Calculated properties

Q: What does r2SCAN+rVV10 give for the etch step *In + *OH + HF(g) + NH3(g) → *In-F + H2O(g) + NH3(g) (HF turning OH into H2O, with NH3 as the proton's relay) on hydroxylated bixbyite In₂O₃(111) with 3.4 bridging OH per nm² (1.78 nm² cell)?
A: The final-state length of the newly formed In–F bond is 2.36 Å.